| Compound | Space group | System | Theory | Remark | Result |
|---|---|---|---|---|---|
| diamond cubic silicon | Fd-3m | N_Si-O_i associate, charge state +1, Cs symmetry | DFT-r2SCAN | - | mean O–Si distance over 2 neighbors of the defect O atom in a 64-site cell with one k-point 1.625 Å; mean N–Si distance over 2 neighbors of the defect N atom in a 64-site cell with one k-point 1.946 Å; total spin moment m_spin 0 μB |
| wurtzite CoO(0001) with 5.7 bridging OH per nm² (a model of cobalt's native oxide) | - | reaction MoO2Cl2 → MoO2Cl* + Cl*, 1.40 nm² cell | rev-vdW-DF2//r²SCAN+rVV10 | r2SCAN+rVV10 missed its lab check on barriers; other bonds change too; this method nearly closes the oxide's gap | transition-state energy relative to the separated reactants -2.07 eV |
| bixbyite indium(III) oxide | Ia-3 | point defect V_In, charge -2, spin 1/2, on the In site with 6 O at a mean 2.19 Å, about C1 symmetry, nucleus: In with 6 O at 2.13 to 2.23 Å, 4.71 Å from the atom with the most spin | DD-PBE0 on HSE06 geometries | this charge is never the stable one; the isotropic part lacks core polarization | indium-115 isotropic HFC constant -19.4 MHz; axial hyperfine parameter b for indium-115 (with A∥ = a + 2b) 1.03 MHz |
| a-SiO2 with 4.1 surface OH sites per nm² | - | band of the O-H stretch of weakly hydrogen-bonded OH bonded to Si (one mode per cell) at the reacting site after the step O-H* + SiMe3Cl → O-SiMe3* + HCl, A_cell = 1.5 nm² | r²SCAN+rVV10 | one small patch, and a learned potential made the glass; the product may have lower forms | average length of the stretching bonds 0.962 Å; Cartesian force constant of the bonded pair projected onto the bond axis 48.8 eV/Å²; length of the H···C hydrogen bond 2.39 Å |
| the gas-phase dissociation GaMe(nPr) → Ga(nPr) + CH3 | - | - | CCSD(T)//ωB97X-D3(BJ) | not checked against measurements | bond strength (BDE, 0 K) 1.43 eV |
| free-standing (111) slab of monoclinic (P21/c) ZrO2 with 5 cation layers | - | double-sided HF adsorption, 4 per side per 49 Å² cell | r²SCAN+rVV10 | not checked against measurements; sensitive to the arrangement of H | magnitude of the vacuum potential step across the slab 0.00 eV; ionization potential change ΔI compared with the bare slab (bulk valence band top to vacuum level, both faces averaged) 0.66 eV |
| amorphous InGaZnO4 of low density (5.53 g/cm³) | - | H atom (of a hydroxyl; nearest O at 0.978 and 1.75 Å; its O has In at 2.12 Å (which has 6 O), In at 2.23 Å (5 O), In at 2.58 Å (5 O)) at interstitial H (charge -1; as a hydroxyl; nearest metals Ga at 2.4 Å, In at 2.6 Å, In at 2.7 Å, Ga at 2.7 Å and Ga at 2.9 Å) | DFT-r2SCAN | such values missed their lab check, which had only other elements; a learned potential made the glass; metals trap two of the electrons, and in HSE06 such forms are almost never as stable as charge +1 | ²H quadrupole coupling C_Q (eQV_zz/h) 0.245 MHz; electric-field-gradient (EFG) asymmetry η 0.10 |
| Pd5MgP | P4/mmm | crystal structure from r2SCAN | r²SCAN+SOC | - | vF (Fermi-surface average) 6.49 ×10⁵ m/s |
| Ni adatom on Al/Ni-terminated D513 Ni2Al3(11-20) | - | bulk-terminated surface | DFT-PBEsol | not checked against measurements; this ideal face wouldn't be stable in equilibrium | effective formation energy, measured from the perfectly stoichiometric bulk crystal at 300 °C 0.32 eV |
| alpha-gallium(III) nitride | - | Al_Ga-N_i associate, defect charge +2, electron spin 1/2, point symmetry ~C1 | r²SCAN on HSE06 geometries | - | summed spin population Σρ(Al) 0.01 electrons; summed spin population Σρ(Ga) 0.08 electrons; summed spin population Σρ(N) 0.91 electrons |
| one N atom replacing one O atom in amorphous In-Zn oxide (In:Zn atomic ratio 5:1) | - | n-type limit (EF at the CBM), chemical potentials set by ½N2 and ½O2, original first shell of the O site: Zn at 2.07 Å, In at 2.16, 2.19 and 2.33 Å | DD-PBE0 | a learned potential made the glass; not checked against measurements, and a related check on crystals missed; one site in one model | charged-state formation energy (q = -1) 3.89 eV |
| S on W's site in free-standing monolayer WSSe (Janus 2H) | - | - | r²SCAN+rVV10+SOC | an unsure charge correction; such values missed their lab check | (-/2-) level relative to the valence band maximum 2.17 eV; (-/2-) level's depth below the conduction band minimum -0.59 eV; vacuum-referenced (-1/-2) charge transition level -3.26 eV |